DFT (r2SCAN) predicts that ThBC2P in No. 5 has a formation energy of -0.60 eV/atom.
r2SCAN, of the electrons alone, at long wavelengths gives Li2B4O7 in I41cd a refractive index of 1.585 and a birefringence of 0.053. In the lab, Li2B4O7 (I41cd) shows a refractive index of 1.5892 (single crystal, at 1529.58 nm, in the basal plane, 298 K) and a size of the birefringence of 0.055 (at 1014 nm).
r2SCAN+rVV10 predicts that TlBiTe2 in R-3m has a net magnetic moment of 0.00 μB/atom.
PET-MAD, harmonic (on a structure that the potential relaxed and DFT didn't) predicts that CsRbSn2Bi2 in No. 187 has a lowest optical phonon at Γ (negative if imaginary) by a learned potential of 26 cm⁻¹, a highest phonon at Γ without the LO shift by a learned potential of 134 cm⁻¹, a lowest phonon among the waves that double the cell (negative if imaginary) by a learned potential of 16 cm⁻¹, a most imaginary phonon (negative, or 0 if there is none) by a learned potential of 0 cm⁻¹, a top of the phonon spectrum by a learned potential of 134 cm⁻¹ and a mean phonon frequency by a learned potential of 75 cm⁻¹.
DFT (r2SCAN) gives LiZrAlSi2 in No. 156 a net magnetic moment of 0.00 μB/atom.
DFT (r2SCAN) gives Cu2Ge4SiSe7 in No. 44 a mean mass of the heavier carrier of 0.45 mₑ.
r2SCAN+rVV10 predicts that CsHgBr3 in No. 152 has a static dielectric constant of 13.1.
rev-vdW-DF2 gives rutile PtO2 a density of 11.29 g/cm³ and an energy above competing phases of 47 meV/atom. In experiments on PtO2 (P-3m1), the density is 10.2 g/cm³.
r2SCAN+rVV10 predicts that ZrBe2 in No. 191 has a volume of 13.6 Å³/atom.
DFT-PBEsol predicts that HfZr4C5 in No. 87 has a mean linear thermal expansion at 300 K in the full quasi-harmonic approximation by PBEsol of 5.7 10⁻⁶/K and a share of the other modes' expansion at 300 K that stiffening modes cancel, by PBEsol of 0.0 %.
hybrid DFT (HSE06) predicts that Ga2AlSb3 in No. 44 has a calculated band gap of 1.21 eV.
hybrid DFT (HSE06) gives CeP2O7 in No. 29 a calculated band gap of 3.34 eV.
HSE06+D3 gives Cd(NH3)2Br2 in No. 35 a formation energy of -0.62 eV/atom. As measured, Cd(NH3)2Br2 (phase not stated) has a formation enthalpy of -131.5 kcal/mol (298 K).
DFT (r2SCAN) predicts that Ca2Rh2Zn in No. 15 has a share of sunlight that a flat surface absorbs of 46 %, a plasmonic quality −ε1/ε2 at 250 nm of 0.47, a reflectance at 250 nm of 42 %, a transmittance of daylight through a film 10 nm thick of 28 % and a contrast of the reflectance between polarisations at 250 nm of 9 points.
DFT (r2SCAN) predicts that LiSbP2Se6 in P-31c has a net magnetic moment of 0.00 μB/atom.
PBEsol, with HSE06's band energies predicts that RbBiS2 in No. 166 has a momentum relaxation time of holes of 4 fs, a hole mobility from full matrix elements, along the best axis of 6 cm²/(V s), a holes' density-of-states mass on HSE06's bands of 9.39 mₑ, a hole mobility along c, where the crystal is tetragonal, trigonal or hexagonal of 2 cm²/(V s), a size of the Seebeck coefficient with 10¹⁸ holes per cm³, by that model of 730 μV/K and a weighted hole mobility of 140 cm²/(V s).
DFT (r2SCAN) predicts that LaNiAl4 in Cmcm has a calculated band gap of 0.00 eV.
a learned potential, at 300 K with vibrations, on a structure that the potential relaxed and DFT didn't gives LaPdGe in No. 62 a volume at 300 K with vibrations by a learned potential of 21.62 Å³ per atom.
r2SCAN, for one domain at 0 K predicts that Be3TaBO7 in No. 160 has a size of the longitudinal piezoelectric coefficient d along c of 0.5 pC/N.
derived from a calculation of masses (PBEsol's bands fitted to HSE06's, without spin-orbit coupling) predicts that Ca3AsBr3 in Pm-3m has a limited density-of-states mass of the electrons in HSE06 of 1.14 mₑ.
hybrid DFT (HSE06) predicts that CsScF4 in P4/mmm has a calculated band gap of 8.42 eV.
r2SCAN+rVV10 predicts that Sr4BN3F2 in R-3m (remark: without LO-TO splitting) has a highest zone-center phonon frequency of 1823 cm-1.
DFT (r2SCAN) predicts that RbRuAs in No. 129 has a phonon-limited resistivity at 300 K along the best direction in r2SCAN of 26.42 μΩ cm.
DFT (r2SCAN) predicts that CsScI3 in No. 194 has a volume of 41.8 Å³/atom.